With r2SCAN, we obtain for the (1 0 0) facet of Be2GeP4Sn in I-4, #82 a specific surface energy of 1.13 J m⁻².